Calculated properties

Q: What does HSE06 give for FrFeI3 (space group C2/c)?
A: The calculated least direct gap is 3.48 eV and the calculated band gap with spin-orbit coupling is 3.14 eV.

Q: What does HSE06 give for CuPdO3 (space group Cmc21)?
A: The calculated least direct gap is 0.26 eV.